Computed values

DFT (r2SCAN) run on rhombohedral BaLa₂HfO₆ (barium lanthanum hafnium oxide) (space group R3, No. 146), using the SrLa₂HfO₆ cell parameters (remark: without LO-TO splitting) finished: maximum zone-center phonon frequency (no LO-TO splitting) = 649 cm-1